Simulation summary

At the HISS level, substitutional hafnium (Hf_Al) near the interface in an amorphous HfO2-on-Al2O3 stack, both layers amorphous (1.1 Å into the amorphous Al2O3 from interface 1, at a site bonded to 5 O) (remark: one site in one model; the glass itself may hold the carrier; not converged with the cell's size; the same calculation in HSE06 missed its lab check) shows a thermodynamic charge-state transition energy (+1/-1) measured from the valence band top of amorphous HfO2 of 5.52 eV.

At the HISS level, defect complex V_O + 2 H near the heterointerface of an amorphous HfO2 film on amorphous SiO2 (2.7 Å into the amorphous HfO2 from interface 1) (remark: one site in one model; a metastable level in HSE06; the passivant doesn't stay bonded at the defect; the same calculation in HSE06 missed its lab check) shows a thermodynamic charge-state transition energy (+4/+3) measured from the valence band top of amorphous HfO2 of 4.52 eV and a thermodynamic charge-state transition energy (+3/+2) measured from the valence band top of amorphous HfO2 of 1.80 eV.